formula & case & theory & remark & result \\
\hline
an As vacancy near the interface of Al2O3 on In0.5Ga0.5As(110) & 3.1 Å into the In0.5Ga0.5As from interface 1, the upper (110) face of In0.5Ga0.5As against Al2O3, at a site bonded to 2 Ga + 2 In & DFT-HSE06 & one site in one model; a metastable level; this method missed its lab check; includes rebonding & vertical charge transition level above the In₀.₅Ga₀.₅As VBM (charge +3 → +2) 0.65 eV; Franck-Condon shift in the final state of the +3 → +2 charge transition 0.64 eV; vertical charge transition level above the In₀.₅Ga₀.₅As VBM (charge +2 → +3) -0.45 eV; Franck-Condon shift in the final state of the +2 → +3 charge transition 0.46 eV; mass-weighted structural difference between the equilibrium geometries in charge states +3 and +2 8.6 amu^½ Å \\
As vacancy near the pseudomorphic In₀.₅Ga₀.₅As/InP(001) interface & in the In₀.₅Ga₀.₅As, 6.6 Å away from interface 1, site bonded to 2 gallium and 2 indium atoms & DFT-HSE06 & one site in one model; one charge is only metastable; not converged with the cell's size; this method missed its lab check; includes rebonding & vertical charge transition level above the In₀.₅Ga₀.₅As VBM (charge -2 → -1) 0.68 eV; Franck-Condon shift in the final state of the -2 → -1 charge transition 0.48 eV; mass-weighted structural difference between the equilibrium geometries in charge states -1 and -2 8.7 amu^½ Å \\